Simulation summary

| compound | space group | functional | result |
|---|---|---|---|
| tetragonal MgHfZn | I4mm | DFT (r2SCAN) | basal-plane ρλ 10.42 10⁻¹⁶ Ω m²; c-axis resistivity–mean free path product 33.16 10⁻¹⁶ Ω m² |
| BaN2 | I4/mmm | DFT (r2SCAN) | basal-plane ρλ 15.25 10⁻¹⁶ Ω m²; c-axis resistivity–mean free path product 7.294 10⁻¹⁶ Ω m² |
| tetragonal LaPtGe3 | I4mm | DFT (PBEsol) | basal-plane ρλ 15.19 10⁻¹⁶ Ω m²; c-axis resistivity–mean free path product 41.03 10⁻¹⁶ Ω m²; Hill-averaged Poisson ratio 0.327; aggregate compressional wave velocity V_P 4.208 km/s; speed of sound (shear waves, polycrystal) 2.135 km/s; Debye temperature (elastic) 263.0 K |
| rhombohedral BaIrAs2 | R-3m | DFT (r2SCAN) | basal-plane ρλ 15.15 10⁻¹⁶ Ω m²; c-axis resistivity–mean free path product 31.82 10⁻¹⁶ Ω m² |